Computed values

HfZrO4 [Pc], Mg on Hf's site next to interstitial H, net spin 1 μB at charge -2 and 0 μB at charge -3
functional: HISS
remark: one charge is never the lowest (negative U); the pair isn't bound at some charges
ΔQ in the one-dimensional configuration coordinate diagram (-2/-3): 5.59 amu^½ Å
maximum ionic displacement between the -2 and -3 charge states: 0.80 Å

β-Si3N4 [P63/m], Ge on Si's site next to interstitial H, net spin 1 μB at charge -2 and 0 μB at charge -3, in a metastable form at charge -3
functional: HISS
remark: it has rearranged away from the named sites; one charge is never the lowest (negative U); the pair isn't bound at some charges
ΔQ in the one-dimensional configuration coordinate diagram (-2/-3): 2.25 amu^½ Å
maximum ionic displacement between the -2 and -3 charge states: 0.21 Å

m-HfO₂, (Y(Hf)–V(O)) defect complex, 3-coordinate O site, mean O–Hf bond length 2.08 Å, spin-only moments 1 μB (charge 0) and 0 μB (charge -1)
functional: HISS
ΔQ in the one-dimensional configuration coordinate diagram (0/-1): 2.73 amu^½ Å
maximum ionic displacement between the 0 and -1 charge states: 0.13 Å

zincblende SiGe, (V(Si)–Oᵢ) defect complex, atomically ordered alloy, net magnetization 1 μB/cell (q = -1), 0 μB/cell (q = -2)
functional: DD-r²SCAN
remark: the same atoms are lower as another defect
ΔQ in the one-dimensional configuration coordinate diagram (-1/-2): 2.33 amu^½ Å
maximum ionic displacement between the -1 and -2 charge states: 0.13 Å

interstitial H near the Si₃N₄/Si(111) interface, amorphous Si₃N₄ layer, 1.3 Å away from interface 2, bonded to 1 nitrogen atom(s) when the charge is +1 and 1 when it is -1
functional: HSE06 hybrid DFT
remark: one site in one model; its rebonding leaves an atom further out short of a bond; the H stays a proton, with its electrons on the stack's own atoms; this method missed its lab check; includes rebonding
ΔQ = (Σ m_i ΔR_i²)^½ between charge states +1 and 0: 4.9 amu^½ Å

GaN, (S(N)–V(Ga)) defect complex, M_tot = 2 μ_B at q = 0, M_tot = 1 μ_B at q = -1
functional: HISS
ΔQ in the one-dimensional configuration coordinate diagram (0/-1): 1.66 amu^½ Å
maximum ionic displacement between the 0 and -1 charge states: 0.10 Å

interstitial Ti atom close to the interface between SiO₂ and Si(001) (model no. 2), 1.0 Å into the Si from interface 1, bonded to 3 O + 1 Si at charge +2, bonded to 3 O + 1 Si at charge -1
functional: HSE06 hybrid DFT
remark: one site in one model; includes rebonding
ΔQ = (Σ m_i ΔR_i²)^½ between charge states +1 and -1: 9.3 amu^½ Å

cubic Sc₂O₃, V(O) center, M_tot = 0 μ_B at q = 0, M_tot = 1 μ_B at q = -1
functional: HISS
ΔQ in the one-dimensional configuration coordinate diagram (0/-1): 1.50 amu^½ Å
maximum ionic displacement between the 0 and -1 charge states: 0.12 Å

interstitial H near the interface of Al2O3 on In-terminated InP(001), 0.7 Å into the amorphous Al2O3 from interface 2, the lower cation-terminated (001) face of InP against Al2O3, bonded to 1 O at charge +1, bonded to 1 In at charge -1
functional: HSE06 hybrid DFT
remark: one site in one model; one charge is only metastable; includes a wider rearrangement of the stack; its depth differs with its charge; this method missed its lab check; includes rebonding
ΔQ = (Σ m_i ΔR_i²)^½ between charge states +1 and -1: 18.3 amu^½ Å

diamond cubic Si [Fd-3m], C on Si's site next to Sb on Si's site, net spin 1 μB at charge 0 and 0 μB at charge -1
functional: DD-r²SCAN
ΔQ in the one-dimensional configuration coordinate diagram (0/-1): 1.48 amu^½ Å
maximum ionic displacement between the 0 and -1 charge states: 0.27 Å

AlN, (Ca(Al)–V(Al)) defect complex, M_tot = 2 μ_B at q = +2, M_tot = 1 μ_B at q = +1
functional: HISS
remark: the same atoms are lower as another defect
ΔQ in the one-dimensional configuration coordinate diagram (+2/+1): 1.37 amu^½ Å
maximum ionic displacement between the +2 and +1 charge states: 0.13 Å

interstitial O near the HfO₂/Ge(001) interface, 0.5 Å into the Ge from interface 1, the upper (001) face of Ge against HfO2, bonded to 2 Ge at charge +2, bonded to 1 Ge + 1 Hf at charge -2
functional: HSE06 hybrid DFT
remark: one site in one model; one charge is only metastable; includes a wider rearrangement of the stack; the defect moves or rebonds away from this site; not converged with the cell's size; its depth differs with its charge; this method missed its lab check; includes rebonding
ΔQ = (Σ m_i ΔR_i²)^½ between charge states 0 and -2: 30.4 amu^½ Å

interstitial O near the interface of Al2O3 on cation-terminated In0.5Ga0.5As(001), 0.8 Å into the In0.5Ga0.5As from interface 2, the lower cation-terminated (001) face of In0.5Ga0.5As against Al2O3, bonded to 1 As + 1 In at charge 0, bonded to 1 Ga + 2 In at charge -2
functional: HSE06 hybrid DFT
remark: one site in one model; one charge is only metastable; this method missed its lab check; includes rebonding
ΔQ = (Σ m_i ΔR_i²)^½ between charge states 0 and -2: 21.2 amu^½ Å

InGaZnO4 [P2/m], Sn on Ga's site next to a vacancy of In, with its cations ordered, on the In site with 6 O neighbours at a mean 2.19 Å, net spin 2 μB at charge 0 and 1 μB at charge -1
functional: r2SCAN meta-GGA
remark: one charge is never the lowest (negative U); the same atoms are lower as another defect
ΔQ in the one-dimensional configuration coordinate diagram (0/-1): 1.40 amu^½ Å
maximum ionic displacement between the 0 and -1 charge states: 0.08 Å

monoclinic ZrO2 [P21/c], Fe on Zr's site, net spin 5 μB at charge -1 and 4 μB at charge -2
functional: HISS
ΔQ in the one-dimensional configuration coordinate diagram (-1/-2): 1.59 amu^½ Å
maximum ionic displacement between the -1 and -2 charge states: 0.17 Å

sapphire (Al₂O₃), Ni(Al) center, M_tot = 0 μ_B at q = +1, M_tot = 1 μ_B at q = 0
functional: r2SCAN meta-GGA
ΔQ in the one-dimensional configuration coordinate diagram (+1/0): 1.10 amu^½ Å
maximum ionic displacement between the +1 and 0 charge states: 0.10 Å